Simulation summary

a mean-field microkinetic model on r2SCAN+rVV10//rev-vdW-DF2 (worse than guessing on published processes) predicts that two-step (AB) thermal ALD of W on single-crystal W(110), A = WCl5, B = SiH4 (doses: 10 Pa for 2 s then 100 Pa for 10 s, with 5 s purges) (remark: this model missed its lab check; some by-products' volatility is assumed; no growth of W, with solid WSi2 favoured; that may be false, as this functional puts deposition too far uphill) has a net W deposition per ALD cycle at 100 °C of 0.00 atoms/nm².